Calculated properties

LAK on r²SCAN geometries run on amorphous 2:1:3 indium-gallium-zinc oxide, Zn atom (bonded to 4 O at 1.90 to 2.03 Å), defect-free, quenched sample 3 (remark: such values missed their lab check; a learned potential made the glass) finished: quadrupole coupling C_Q of ⁶⁷Zn = 26.9 MHz
HSE run on zinc-blende cadmium telluride, ruthenium substituting for cadmium (Ru_Cd), net spin 4 μB at charge 0 and 3 μB at charge -1 (remark: such barriers missed their lab check, and real ones can be far lower) finished: classical capture barrier from the configuration-coordinate curves (electron capture at charge 0) = 0.11 eV, Marcus capture barrier (electron capture at charge 0) = 0.11 eV, classical capture barrier from the configuration-coordinate curves (hole capture at charge -1) = 2.09 eV, Marcus capture barrier (hole capture at charge -1) = 1.87 eV
r²SCAN + transition-state theory with a kT/h prefactor run on threefold-coordinated Si atom with one dangling bond and three N neighbours, near the interface between Si₃N₄ and the polar faces of Al₀.₂₅Ga₀.₇₅N, 1.0 Å into the amorphous Si3N4 from interface 2, the N face, (000-1), of Al0.25Ga0.75N against Si3N4, total charge 0, reaction: Si-H + HCl → Si-Cl + H2 (remark: one path at one site in one model; not checked against measurements) finished: log10 of the zero-point-corrected forward rate per second (at 125 °C) = 5.7, log10 of the zero-point-corrected forward rate per second (at 400 °C) = 8.8, log10 of the zero-point-corrected reverse rate per second (at 125 °C) = 4.6, log10 of the zero-point-corrected reverse rate per second (at 400 °C) = 8.2
r²SCAN run on Mo interstitial in a-Sc₂O₃, charge +2, mean over cells' lowest sites (remark: a learned potential made the glass; charge or spin leaves the guest in some cells) finished: Bader charge of Mo = 1.75 e, net spin moment = 3 μB
r²SCAN run on o-hafnia in Pca2₁, complex formed by tantalum substituting for hafnium and aluminum substituting for hafnium (Ta_Hf–Al_Hf), in its lowest form at each charge (remark: the supercell may bias an open shell's anisotropy; not checked against measurements) finished: slope of the formation energy with tensile biaxial strain in the (001) plane (charge -1, Fermi level at the valence band top) = 61 meV/%, slope of the formation energy with tensile strain under uniaxial stress along [100] (charge -1, Fermi level at the valence band top) = 10 meV/%
HSE run on an O vacancy with added F near the interface of amorphous ZrO2 on amorphous Al2O3, 1.8 Å into the amorphous ZrO2 from interface 1 (remark: one site in one model; not checked against measurements) finished: binding energy (positive if bound) relative to a free F atom (charge +1 before and after) = 6.33 eV, binding energy (positive if bound) relative to a free F atom (Fermi level at the CBM of amorphous ZrO2) = 5.82 eV
HSE06-D3//r²SCAN+rVV10 run on H₂ on fluorinated bixbyite Y₂O₃(111) (3.1 bridging F/nm²), coverage 0.52 per nm², intact (remark: not checked against measurements) finished: adsorption energy (negative if bound) = -0.19 eV
HSE run on diamond cubic silicon in Fd3̄m, silicon self-interstitial (Siᵢ), net spin 0 μB at charge +2 and 1 μB at charge +1 (remark: one charge is never the lowest (negative U)) finished: transition level above valence band (+2/+1) = 0.69 eV, transition level below conduction band (+2/+1) = 0.45 eV
HSE06 on r²SCAN geometries run on amorphous 1:4:1 indium-gallium-zinc oxide, O atom (neighbours Ga at 1.80 Å (which has 4 O), Ga at 1.85 Å (4 O), Ga at 2.30 Å (4 O); 2.71 Å from the defect) at an O vacancy (charge +1; the missing O was bonded to 2 Ga and 1 Zn; nearest metals Ga at 1.7 Å, Ga at 2.5 Å, Zn at 2.6 Å, Ga at 2.9 Å and Ga at 3.5 Å) (remark: not checked against measurements; a learned potential made the glass; it may ionize in a larger cell; this form is never the stable one in HSE06) finished: isotropic ¹⁷O hyperfine coupling = -127 MHz, principal ¹⁷O hyperfine value (smallest in size) = -121 MHz, principal ¹⁷O hyperfine value (middle in size) = -121 MHz, principal ¹⁷O hyperfine value (largest in size) = -138 MHz
DD-RSH-CAM run on ferroelectric SBT, erbium substituting for tantalum (Er_Ta) (remark: a further charge may be stable) finished: highest stable charge = 0.00 e, lowest stable charge = -2 e
rev-vdW-DF2 run on cyclo[CH(SiCl₂)CHCHCHCH]* → (Cp)* + SiCl₂* on the Si/Ti-terminated C54-TiSi₂(131) surface (axes a < b < c) finished: Si-C distance in the transition state (breaking bond) = 2.64 Å, magnitude of the transition state's imaginary frequency (rigid slab) = 222 cm-1, net Bader charge on the adsorbate in the transition state = -1.48 e, zero-point correction to the forward barrier = -0.05 eV
GGA-PBEsol run on α-cristobalite SiO2(101) with 4.9 single silanols per nm², band of the O-H stretch of OH bonded to Hf (the highest in wavenumber of 3 such; one mode per cell) at the reacting site before the step Hf-O-H* + SiH(NMe2)3 → Hf-O-SiH(NMe2)2* + HNMe2 (earlier: HfCl4 binds at O-H and loses Cl as HCl, then H2O replaces the grafted group's Cl with OH, releasing HCl (three times)), 1.6 nm² cell (remark: not checked against measurements; rough, from few k-points) finished: infrared intensity (per cell, summed over both in-plane directions) = 78 km/mol
HSE run on bixbyite lanthana, sodium interstitial (Naᵢ), with the pure elements as reservoirs (remark: a lower state may be missing; not checked against measurements) finished: formation energy with Fermi level in mid gap = 0.11 eV, most stable charge with Fermi level in mid gap = 1 e, formation energy with Fermi level at valence band top (charge +1) = -2.36 eV, formation energy with Fermi level at valence band top (charge 0) = 2.14 eV
PBEsol on r²SCAN geometries run on Ni interstitial in a-Si₂N₂O, mean over cells' lowest sites (remark: not checked against measurements; a learned potential made the glass; the guest binds to a flaw of the glass in some cells) finished: transition level above valence band (+1/0) = 0.61 eV, transition level above valence band (0/-1) = 2.52 eV
HSE run on HfZrO₄ (HZO) in Pc, complex formed by tantalum substituting for hafnium and nitrogen substituting for oxygen (Ta_Hf–N_O), polar orthorhombic phase, Hf and Zr in alternate (001) planes, charge +1, spin 1/2, on the O site with 2 Hf and 1 Zr at a mean 2.11 Å, about C1 symmetry (remark: this charge is never the stable one) finished: net spin on all the Hf atoms = 0.00 electrons, net spin on all the N atoms = 0.83 electrons, net spin on all the O atoms = 0.20 electrons, net spin on all the Ta atoms = -0.01 electrons, net spin on all the Zr atoms = -0.01 electrons
r²SCAN+rVV10 on r²SCAN geometries run on an extra Rh atom in amorphous Zr2Al2O7, charge +2, Fermi level at mid-gap, mean over cells' lowest sites (remark: not checked against measurements; a learned potential made the glass) finished: solution energy (against bulk Rh) = 2.33 eV, solution energy (against a free Rh atom) = -3.46 eV
rev-vdW-DF2 run on step CH₃C(C)NCCH₂* → CH₃CC* + CH₂CN* on the (001) surface of η2-CuAl (b < c < a) with Al/Cu termination (remark: not checked against measurements) finished: reaction energy (each species adsorbed separately) = 0.11 eV
TASK run on an O vacancy near the interface of HfO2 on GaAs(110), 0.0 Å into the GaAs from interface 1, the upper (110) face of GaAs against HfO2, at a site bonded to 1 Ga + 1 Hf (remark: one site in one model; one charge is only metastable; the same calculation in HSE06 missed its lab check) finished: transition level above valence band of GaAs (+2/+1) = -0.11 eV, transition level above valence band of GaAs (+2/0) = -0.17 eV, transition level above valence band of GaAs (+1/0) = -0.22 eV
LAK on r²SCAN geometries run on a-In-Ga-O (cation ratio In:Ga = 3:1), In atom (bonded to 7 O; to 6 O without the defect; 3.99 Å from the defect) at interstitial H (charge -1; as H on metal; nearest metals In at 1.8 Å, In at 1.9 Å, In at 2.9 Å, In at 3.2 Å and In at 3.3 Å) (remark: such values missed their lab check, which had only other elements; a learned potential made the glass; usually not the lowest form at this charge) finished: quadrupole coupling C_Q of ¹¹⁵In = -171 MHz
PBE0-D3(BJ)/SMD//B3LYP-D4 run on Si(SiH₃)₃-SiH₃ + OH⁻ + N(CH₃)₄⁺ (aqueous Si–Si cleavage, Si cluster model), 3 further explicit waters, etchant at 1 mol/L, its parts already together, associative path (remark: this method missed its lab check; the change with temperature is unreliable) finished: log10 of the Eyring rate per bond in s⁻¹ (80 °C, 1 mol/L of preassociated etchant) = 1.9
r²SCAN run on a-In-Zn-O (cation ratio In:Zn = 5:1), O atom (bonded to 4 In; 2.77 Å from the defect) at an O vacancy (charge +2; the missing O was bonded to 3 In and 1 Zn; nearest metals In at 2.2 Å, In at 2.3 Å, Zn at 2.7 Å, In at 2.7 Å and In at 3.4 Å) (remark: not checked against measurements; a learned potential made the glass; without the cell's charged background, about 0.2 eV higher per unit of positive charge; with the core hole its sign may differ) finished: initial-state O 1s binding-energy shift (relative to its element's mean in the defect-free film) = -0.01 eV, initial-state O 1s binding-energy shift (relative to the same atom without the defect) = 0.04 eV
harmonic transition-state theory on r²SCAN+rVV10//rev-vdW-DF2 run on reaction Co(iPr-dad)2* → Co(CH3CH(CH3)NCHCNCH(CH3)CH3)(iPr-dad)* + H* on Si-terminated CoSi2(111) precovered with 2.0 N(CH3)2 per nm², 1.49 nm² cell, iPr-dad: 1,4-diisopropyl-1,4-diazabutadiene (remark: the same calculation in rev-vdW-DF2 missed its lab check on clean surfaces' barriers; the barrier may be too high, as the path starts above the reactants' lowest state; any barrier to entering the layer is left out; may be too fast, as any rise to the separated fragments isn't counted) finished: log10 of the reaction probability per collision from the gas (300 °C, if the layer doesn't block it) = -5.8
PBEsol ΔSCF on r²SCAN geometries run on bixbyite In2O3 in Ia-3, Mg on In's site next to Sn on In's site, charge 0, on the In site with 6 O at 2.13 to 2.23 Å and the In site with 6 O at 2.18 Å, atom: O with 1 Sn at 2.07 Å, 2 In at 2.15 to 2.23 Å and 1 Mg at 2.30 Å, 2.1 Å from the defect (remark: such values missed their lab check) finished: core-level O 1s binding-energy shift (relative to the perfect crystal) = 0.02 eV
PBEsol (partly with r²SCAN force constants) + T-matrix and Boltzmann transport run on 4H-silicon carbide, rhenium substituting for carbon (Re_C), 4H polytype, quasi-cubic (k) C site, charge +3, Re relaxed off the site, no free-carrier scattering, averaged over directions (remark: the same calculation in r2SCAN missed its lab check on dopants that give free carriers; the defect's scattering is probably a little low; from a small supercell, whose images affect the defect strongly) finished: lattice thermal conductivity at 300 K (1e17 defects/cm³) = 417 W/(m K), lattice thermal conductivity at 300 K (1e18 defects/cm³) = 368 W/(m K), lattice thermal conductivity at 300 K (1e19 defects/cm³) = 236 W/(m K), lattice thermal conductivity at 300 K (1e20 defects/cm³) = 90.2 W/(m K)